Simulation summary

- elementary step CH₂CH* + O* → C₂H₂* + OH* on Mo(321): rev-vdW-DF2 (remark: this method missed its lab check) activation barrier from the separately adsorbed reactants 1.24 eV
- the reaction CH2C(CH2)CH2O* + O* → CH2C(CH)CH2O* + OH* on Ru(10-15): optB88-vdW//rev-vdW-DF2 (remark: the same calculation in rev-vdW-DF2 missed its lab check) activation barrier from the separately adsorbed reactants 1.79 eV
- elementary step CH₂CHCCHCHCHC* + O* → CHCHCCHCHCHC* + OH* on Rh(111): optB88-vdW//rev-vdW-DF2 (remark: the same calculation in rev-vdW-DF2 missed its lab check) activation barrier from the separately adsorbed reactants 1.43 eV